Calculated properties

rev-vdW-DF2 gives Al(EtCp)I adsorbed on Al/Ni-terminated NiAl(110) (remark: some starts fell apart, so it may be short-lived) a minimum adsorbate–surface Al–Ni distance of 2.38 Å, a d_min(Al_ads-Al_surf) of 2.87 Å, a minimum adsorbate–surface I–Al distance of 3.08 Å, a longest intra-adsorbate C-C bond length of 1.53 Å, a maximum Al-C bond length within the adsorbate of 2.19 Å and a d_Al–I of the adsorbed species of 2.77 Å.